Computed values

crystal & symmetry & theory & result \\
\hline
VSrH$_2$O & I4/mcm & DFT-r2SCAN & maximum local spin magnetic moment μ$_{spin}$ within a sphere 1.77 μB; mean spin splitting ⟨ΔE$_s$⟩ of the filled bands (topmost 1 eV) 0.001 eV; average spin splitting in the lowest 1 eV of unoccupied states 0.037 eV; E(best non-AM order) − E(best AM order) 63 meV per magnetic atom \\
AuSbSe & Pc & r2SCAN+rVV10 & number of electrons in occupied 5d states per Au atom 9.5; occupied Au 5d band center relative to the valence band maximum -4.72 eV; number of electrons in occupied 5s states per Sb atom 1.8; occupied Sb 5s band center relative to the valence band maximum -9.02 eV; number of electrons in occupied 5p states per Sb atom 3.1; occupied Sb 5p band center relative to the valence band maximum -3.28 eV \\
AlTi3N2 & P63/mmc & DFT-r2SCAN & mean Bader charge on aluminum atoms -0.83 e; mean Bader charge on titanium atoms 1.51 e; mean Bader charge on nitrogen atoms -1.84 e \\
Au$_2$Sr$_2$Sb & Immm & r2SCAN+rVV10 & modulus of rigidity 18.8 GPa; Young's modulus E 50.7 GPa; Poisson's ratio 0.35; density 8.49 g/cm³; bulk modulus 54.8 GPa; Ranganathan–Ostoja-Starzewski anisotropy index 0.85 \\